Simulation summary

With HISS, we obtain for Co2Cu2Al(001) (I4/mmm) (14.2 Å film) (remark: doubtful: it includes the strain energy of another functional's geometry) a surface energy σ of 0.83 J m-2. Calculations on PdNi2Sn4(0001) (R-3m) (8.9 Å film) with AM05 (remark: doubtful: it includes the strain energy of another functional's geometry) yield a surface energy σ of 0.99 J m-2. With DFT-HSE06, we obtain for Ba2CdSb2(100) (Cmc21) (7.3 Å film) a surface energy σ of 0.66 J m-2. With DFT-HSE06, we obtain for the (101) surface of Sr2PdIn2Sn4 (I4/mmm) (22.7 Å film) (remark: doubtful: it includes the strain energy of another functional's geometry) a surface energy σ of 0.48 J m-2. With PET-OMat-S (machine-learned potential), we obtain for the (010) surface of WRhPt3Ni (Cmcm) (14.0 Å film) a surface energy σ of 1.39 J m-2. With DFT-PBEsol, we obtain for NiSn4(100) (P4/nbm) (6.3 Å film) a surface energy σ of 0.45 J m-2. With DFT-r2SCAN, we obtain for ordered TiTa0.5Nb1.5(010) (P-1) (5.3 Å film) a surface energy σ of 2.46 J m-2. With DFT-HSE06, we obtain for CaZnGe(10-10) (P-62m) (6.0 Å film) (remark: doubtful: it includes the strain energy of another functional's geometry) a surface energy σ of 1.17 J m-2. Calculations on Cs2LiSb(010) (Cmcm) (8.7 Å film) with DFT-PBEsol yield a surface energy σ of 0.29 J m-2. With DFT-PBEsol, we obtain for Pd5Ag4(100) (I4/mmm) (16.8 Å film) a surface energy σ of 1.73 J m-2. Calculations on NiCu3(11-20) (P-6m2) (6.2 Å film) with DFT (LDA) (remark: doubtful: it includes the strain energy of another functional's geometry) yield a surface energy σ of 2.76 J m-2. Calculations on FePd3(100) (I4/mmm) (3.8 Å film) with DFT-r2SCAN yield a surface energy σ of 1.72 J m-2. Calculations on V2NiCu(110) (P4/mmm) (3.5 Å film) with DFT (LDA) (remark: doubtful: it includes the strain energy of another functional's geometry) yield a surface energy σ of 2.75 J m-2. Calculations on ordered Sc0.5Ga0.5N(010) (Cm) (6.7 Å film) with DFT-HSE06 yield a surface energy σ of 1.43 J m-2. With DFT (LDA), we obtain for the (11-20) surface of PdSe (R3m) (21.2 Å film) (remark: doubtful: it includes the strain energy of another functional's geometry) a surface energy σ of 0.73 J m-2. With DFT-r2SCAN, we obtain for ordered Ta0.8Nb0.2(001) (I4/m) (11.5 Å film) a surface energy σ of 2.68 J m-2. With DFT-PBEsol, we obtain for the (100) surface of Sc2Pt5Zn (Pbam) (8.3 Å film) a surface energy σ of 2.23 J m-2. Calculations on the (010) surface of Ba2GaSnAs (P21/m) (9.2 Å film) with MS0 (remark: doubtful: it includes the strain energy of another functional's geometry) yield a surface energy σ of 0.65 J m-2. Calculations on LaAuZnAs2(11-20) (P3m1) (4.3 Å film) with vdW-DF2 (remark: doubtful: it includes the strain energy of another functional's geometry) yield a surface energy σ of 0.55 J m-2. Calculations on SrBe2N2(100) (I4/mcm) (11.2 Å film) with PBEsol+D3(BJ) (remark: doubtful: it includes the strain energy of another functional's geometry) yield a surface energy σ of 2.83 J m-2. With DFT (LDA), we obtain for La2ScZn(110) (P4mm) (7.5 Å film) (remark: doubtful: it includes the strain energy of another functional's geometry) a surface energy σ of 0.96 J m-2. Calculations on PdTeSe(010) (P21/m) (7.8 Å film) with DFT-HSE06 (remark: doubtful: it includes the strain energy of another functional's geometry) yield a surface energy σ of 0.61 J m-2. Calculations on TaRh(101) (P4/mmm) (4.6 Å film) with DFT-HSE06 (remark: doubtful: it includes the strain energy of another functional's geometry) yield a surface energy σ of 2.34 J m-2. With PET-OMat-S (machine-learned potential), we obtain for BaRuIrGe2(100) (I-4m2) (8.5 Å film) a surface energy σ of 1.16 J m-2. Calculations on NaAg2Cl3(100) (I4/mmm) (7.8 Å film) with DFT-PBEsol yield a surface energy σ of 0.32 J m-2. With DFT-HSE06, we obtain for the (010) surface of Zr8CN2 (C2/m) (7.7 Å film) (remark: doubtful: it includes the strain energy of another functional's geometry) a surface energy σ of 1.96 J m-2. Calculations on CoPtCu(100) (I4mm) (5.3 Å film) with DFT-PBEsol yield a surface energy σ of 2.16 J m-2. With rSCAN, we obtain for the (010) surface of Ga2Al3P4As (Imm2) (7.8 Å film) (remark: doubtful: it includes the strain energy of another functional's geometry) a surface energy σ of 0.93 J m-2. With DFT (LDA), we obtain for InGa3N2As2(010) (Cm) (5.4 Å film) (remark: doubtful: it includes the strain energy of another functional's geometry) a surface energy σ of 0.39 J m-2. With HSE12s, we obtain for LaScNi2Ga2(10-10) (P-3m1) (14.7 Å film) (remark: doubtful: it includes the strain energy of another functional's geometry) a surface energy σ of 1.37 J m-2. With DFT-HSE06, we obtain for Nb3V4Sn2(11-20) (P-3m1) (4.5 Å film) (remark: doubtful: it includes the strain energy of another functional's geometry) a surface energy σ of 1.92 J m-2. Calculations on TiCoAl4(010) (Amm2) (7.8 Å film) with DFT-PBEsol yield a surface energy σ of 1.70 J m-2.